[HISS] GdTe2 (gadolinium ditelluride) in P4/nmm: net magnetic moment = 2.3 μB per atom
[MACE-MPA-0 (machine-learned potential)] Sc2Cu2Zn in P4/mbm, (100) surface, 7.0 Å film: surface energy = 1.3 J/m²